| Compound | Functional | Newly formed W–I bond distance in product 1 [Å] | MBO of the newly formed W–I bond in product 1 | Hirshfeld stockholder charge on the first product's tungsten atom [e] | Length of the newly formed H–C bond in the second product [Å] | Mayer bond order of the new H-C bond in the second product |
|---|---|---|---|---|---|---|
| gas-phase reaction W(CH3)6 + HI → W(CH3)5I + CH4 | ωB97X-D3(BJ) | 2.66 | 1.07 | 0.59 | 1.10 | 1.00 |